DFT results

* Ti2Ni2GeSi(010) surface (#26), thickness t = 21.1 Å: r²SCAN-L N(E) within ~0.2 eV of EF 0.533 states/eV per atom